1. clean TiN(100) slab, Cl atom (bonded to Si, and to Ti of the surface; one of 2 alike) of intact adsorbed SiH2Cl2, surface coverage 0.86 nm⁻²: r²SCAN ΔSCF on r²SCAN+rVV10 geometries (remark: its lab check passed, but had no case like this; at best metastable, as a reacted form is lower) Cl 2p3/2 core-electron binding energy (CEBE) from EF on a scale anchored to one measured line 199.94 eV
2. lone Mo ad-atom on Nb(100): transition-state theory on PBEsol with r²SCAN+rVV10's prefactor (remark: the same calculation in r2SCAN+rVV10 missed its lab check on barriers) site-to-site jump frequency per path along the easiest direction at 25 °C 6.2e-09 s⁻¹, site-to-site jump frequency per path along the easiest direction at 100 °C 9.8e-05 s⁻¹, site-to-site jump frequency per path along the easiest direction at 250 °C 6.0 s⁻¹, site-to-site jump frequency per path along the easiest direction at 400 °C 2700 s⁻¹
3. Rh3InPbS2 (R-3m), r2SCAN structure: PBEsol + Boltzmann transport with a constant mean free path (remark: not checked against measurements) orbital magnetoresistance with the field perpendicular to the current (three-axis average, field × mean free path = 100 T nm) 1.5 %, orbital magnetoresistance with the field perpendicular to the current (three-axis average, field × mean free path = 1000 T nm) 67 %, longitudinal orbital MR (three-axis average, field × mean free path = 100 T nm) 0.38 %, longitudinal orbital MR (three-axis average, field × mean free path = 1000 T nm) 7.6 %
4. CH3CCH adsorbed on HfN(100) exposing both Hf and N atoms: optB88-vdW//rev-vdW-DF2 (remark: the same calculation in rev-vdW-DF2 missed its lab check; the program warned about an electronic state) chemisorption or physisorption energy (negative if bound) -1.84 eV, E_form using CH4 gas and H2 gas as references 2.93 eV
5. In-Ga-Zn oxide (amorphous, 1:1:2 metal atomic ratio), O atom (bonded to 2 In and 2 Zn; 3.08 Å from the defect) at an O vacancy holding one H (charge +1; as H on metal; the missing O was bonded to 1 In and 2 Zn; nearest metals Zn at 1.8 Å, Zn at 1.9 Å, In at 2.8 Å, Zn at 2.8 Å and Zn at 3.3 Å): r2SCAN (remark: not checked against measurements; a learned potential made the glass; without the cell's charged background, about 0.2 eV higher per unit of positive charge; with the core hole its sign may differ) initial-state contribution to the O 1s binding energy shift from the average over O atoms in the defect-free film -0.13 eV, ΔEB(O 1s, initial state) with respect to the same site in the defect-free cell 0.03 eV
6. lone Si ad-atom on W(110): transition-state theory on r²SCAN+rVV10 (remark: this method missed its lab check on barriers) site-to-site jump frequency per path along the easiest direction at 25 °C 0.018 s⁻¹, site-to-site jump frequency per path along the easiest direction at 100 °C 15 s⁻¹, site-to-site jump frequency per path along the easiest direction at 250 °C 30000 s⁻¹, site-to-site jump frequency per path along the easiest direction at 400 °C 2.1e+06 s⁻¹
7. Cu2O(100) with 5.6 bridging OH per nm² (a model of copper's native oxide), (benzene)(1,3-cyclohexadiene)ruthenium adsorbed, 1.43 nm² cell: transition-state theory on r²SCAN+rVV10 (remark: not checked against measurements) molecular desorption activation energy from the local Arrhenius slope at 250 °C 0.89 eV, log10 of the prefactor of molecular desorption in s⁻¹ at 250 °C 17.5, log10 of the rate constant for non-dissociative desorption in s⁻¹ at 150 °C 6.9, log10 of the rate constant for non-dissociative desorption in s⁻¹ at 250 °C 9.0, log10 of the rate constant for non-dissociative desorption in s⁻¹ at 350 °C 10.3, log10 of the rate constant for non-dissociative desorption in s⁻¹ at 450 °C 11.3
8. InGaZnO4 quenched into the amorphous state at 270 K ps⁻¹, O atom (bonded to 2 In and 1 Ga; 3.96 Å from the defect) at interstitial H (charge -1; as H on metal; nearest metals Ga at 1.6 Å, Ga at 2.2 Å, In at 2.2 Å, Ga at 2.8 Å and Zn at 3.0 Å): r2SCAN (remark: such values missed their lab check; a learned potential made the glass; usually not the lowest form at this charge) ¹⁷O quadrupolar coupling constant C_Q 4.82 MHz, asymmetry parameter η of the electric field gradient tensor 0.10
9. nickel replacing aluminum at an asymmetric Σ27 (1 -4 1)/(-11 -4 5) grain boundary with 35.4° misorientation in CsCl-structured NiAl, lowest-energy configuration found, 1.92 antisites/nm²: PBEsol (remark: not checked against measurements) mean segregation energy E_seg per antisite atom referenced to a substitutional site in bulk NiAl (negative = favorable) -0.71 eV
10. an O vacancy in amorphous In-Zn oxide (In:Zn = 5:1), 174-atom sample no. 3: DD-PBE0 + transition-state theory with r²SCAN prefactors (remark: a learned potential made the glass; not checked against measurements; corrected for the glass's own relaxation) log10 of the defect diffusivity in cm²/s, charge +2, 100 °C -19.0, log10 of the defect diffusivity in cm²/s, charge +2, 200 °C -15.0, log10 of the defect diffusivity in cm²/s, charge +2, 300 °C -12.5, log10 of the defect diffusivity in cm²/s, charge +2, 400 °C -10.7
11. clean m-HfO2(-111), N atom (bonded to 2 C and Hf) of intact adsorbed HfCp(NMe2)3, surface coverage 0.76 nm⁻²: r²SCAN ΔSCF on r²SCAN+rVV10 geometries (remark: not checked against measurements) N 1s binding energy shift vs. N bound to 2 C and Hf in HfCp(NMe2)3 vapor -0.54 eV, N 1s BE shift (initial-state only, vs. N bound to 2 C and Hf in CpHf(NMe2)3 gas) 0.48 eV, final-state component of the N 1s CLS vs N bonded to 2 C and Hf in HfCp(NMe2)3(g) -1.02 eV
12. aqueous cleavage of the Si-Si bond of Si(SiH3)(PH2)(OH)-SiH3 (a cluster model of silicon with phosphorus) by F⁻, 3 additional explicit water molecules, 1 M etchant, associative mechanism: r²SCAN-D4/SMD//B3LYP-D4 (remark: this method missed its lab check) Gibbs free energy barrier at 25 °C (largest rise from the reactants or any preceding minimum) 69.9 kJ mol⁻¹, log10 k (Eyring, per bond, k in s⁻¹, 25 °C, 1 M etchant) 0.5
13. monoclinic zirconia (P21/c), interstitial N, charge +2, spin 1/2, about C1 symmetry, nucleus: O with 1 N at 1.36 Å and 3 Zr at 2.26 to 2.44 Å, 1.36 Å from the atom with the most spin: HSE06 PAW-sphere p spin population of the atom 0.086 electrons
14. Al2O3 (alumina), knocked-on aluminum atom, corundum structure, PKA coordinated by 6 O, 190-atom supercell at 0 K, recoil direction [0.05 0.95 -1 -0.04], 38° from the direction to a bonded neighbor, impact parameter 0.8 Å with the O atom 4.3 Å ahead, single trajectory, PKA energy 17.2 eV: r²SCAN molecular dynamics primary knock-on atom (PKA) kinetic energy Ek at a simulation time of 4.12 fs 14.83 eV, primary knock-on atom (PKA) kinetic energy Ek at a simulation time of 5.21 fs 13.46 eV, primary knock-on atom (PKA) kinetic energy Ek at a simulation time of 7.58 fs 10.25 eV, primary knock-on atom (PKA) kinetic energy Ek at a simulation time of 11.85 fs 6.47 eV, primary knock-on atom (PKA) kinetic energy Ek at a simulation time of 17.23 fs 4.01 eV, primary knock-on atom (PKA) kinetic energy Ek at a simulation time of 24.11 fs 2.26 eV
15. TiSi2 (Cmcm), W on Si's site, the 4c Si site whose nearest neighbor is Si at 2.38 Å: RPBE (remark: not checked against measurements) ΔEf relative to the most stable W site (Ti-rich limit set by E_f = 0 for a native defect) 0.00 eV, ΔEf relative to the most stable W site (Si-rich limit set by E_f = 0 for a native defect) 3.01 eV, E_f − E_f,min for W sites at mid-range chemical potentials 1.37 eV
16. GaSb(110) clean surface, reaction P (adatom) + Sb (top layer) → P (top layer) + Sb (adatom) (an adatom's exchange into the top layer), cell cross-section 1.58 nm² parallel to the surface: r²SCAN+rVV10 zero-point vibrational energy correction to the barrier height -0.01 eV, ZPE(final state) − ZPE(initial state) 0.00 eV
17. gaseous HfCl2⁻, doublet, anion of: hafnium dichloride: ωB97X-D3(BJ) ZPE correction 0.045 eV
18. clean ruthenium (0001) surface, reaction [C4H6O]H* + RuO4 → [C4H6O]ORuO2(OH)* at a full inhibitor layer of butanal (bound by butanal → C4H7O* + ½ H2; 3.8 per nm²), 1.57 nm² surface unit cell, gas-phase pressure of 10 Pa: transition-state theory on rev-vdW-DF2//r²SCAN+rVV10 (remark: not checked against measurements; its electronic state is in doubt; with estimated vibrations) log kb (base 10, backward reaction, s⁻¹) at 250 °C -2.5, lg of the reactive collision probability at the surface at 250 °C -1.5
19. gaseous SiCl3(NC4H8), NC4H8: pyrrolidino: PBE0-D3(BJ) shortest Si-Cl distance, centre to ligand 2.035 Å, maximum centre–ligand Si–Cl bond distance 2.048 Å, Si-N bond length (central atom to ligand) 1.680 Å, IAO atomic charge at the Si center 1.24 e, q_Bader(Si), central atom 3.01 e
20. clean molybdenum (110) surface, reaction [CH3O3S]* + Mo(CO)6 → [CH3O3S]Mo(CO)5* + CO at a full inhibitor layer of methanesulfonic acid (bound by MeSO3H → CH3SO3* + ½ H2; 5.9 per nm²), less one molecule per cell,, cell footprint 1.54 nm²: r²SCAN+rVV10 (remark: the reference layer relaxed to a lower form) Mo–O distance between the reacting atoms in the transition state 3.02 Å, Mo–C distance between the reacting atoms in the transition state 3.23 Å
21. diffusion of the Cu self-interstitial along the coincidence interface of Al-terminated θ-CuAl2(001) with TiN(001), periodic interface cell with 1:4 surface cells, 0° between the lattices, TiN strain 0.3% × 0.3%: PBEsol (remark: the same calculation in r2SCAN missed its lab check; an idealized interface) defect segregation energy, E_seg, from the CuAl2 bulk to the boundary (negative for attraction) -1.46 eV
22. SiCl4/GaP(110), clean surface, molecular adsorption, coverage 0.80 nm⁻²: ωB97M-V//r²SCAN+rVV10 (remark: the same calculation in r2SCAN+rVV10 missed its lab check; at best metastable, as a reacted form is lower in r2SCAN+rVV10) E_slab+ads − E_slab − E_ads,free -0.61 eV
23. amorphous GaZnO_x (Ga/Zn = 1/2), O atom (bonded to 1 Ga and 3 Zn; 2.92 Å from the defect) at an O vacancy holding two H (charge 0; as two H on metals; the missing O was bonded to 2 Ga and 1 Zn; nearest metals Ga at 1.8 Å, Zn at 2.0 Å, Zn at 2.5 Å, Zn at 2.6 Å and Zn at 3.5 Å): HSE06 on r²SCAN geometries (remark: such values missed their lab check; a learned potential made the glass; includes a lasting rearrangement of the glass) ¹⁷O quadrupolar coupling constant C_Q -2.63 MHz
24. a-InGaZnO (In:Ga:Zn = 5:1:3) with one O atom replaced by F, fourfold-coordinated O site, originally 1.92 Å from Ga, 2.14 Å from Zn, 2.26 and 2.28 Å from two In: r2SCAN (remark: a learned potential made the glass; not checked against measurements; one site in one model; in a larger cell the conduction band may take its electrons) (+1/-1) thermodynamic transition level below the conduction band edge -0.95 eV